First-principles data

[PET-MAD-S 1.6 (machine-learned potential)] monoclinic SnTi₂WS₈ (space group #12): lowest optical-branch frequency at the BZ center (negative for an imaginary mode) = 56.06 cm-1
[SevenNet-0 (machine-learned potential)] hexagonal Ta₂CN (space group #187), -1.2% [0001] uniaxial strain: lowest optical-branch frequency at the BZ center (negative for an imaginary mode) = 88.81 cm-1
[MACE-MPA-0 (machine-learned potential)] cubic Sn₄GeC₃ (space group #215): lowest optical-branch frequency at the BZ center (negative for an imaginary mode) = 94.55 cm-1
[DFT (LDA)] RuNiGa2 (space group P4/mmm): lowest optical-branch frequency at the BZ center (negative for an imaginary mode) = 124.7 cm-1
[PBE+D3(BJ)] HfSnS2Se2 (space group P2/m), +3% biaxial strain in the (100) plane: lowest optical-branch frequency at the BZ center (negative for an imaginary mode) = 43.52 cm-1
[SevenNet-l3i5 (machine-learned potential)] cubic GaTiLa₂S₆ (space group #225): lowest optical-branch frequency at the BZ center (negative for an imaginary mode) = -167.0 cm-1
[DFT-PBEsol] rhombohedral ordered In₀.₅Al₀.₅N (space group #166): lowest optical-branch frequency at the BZ center (negative for an imaginary mode) = 184.9 cm-1, ⟨ε_∞⟩ = 7.346, static refractive index n(0) averaged over directions = 2.710, signed birefringence (n_ε − n_ω) = 0.129
[MACE-MPA-0 (machine-learned potential)] cubic ZrPbSrBaO₆ (space group #216): lowest optical-branch frequency at the BZ center (negative for an imaginary mode) = -160.7 cm-1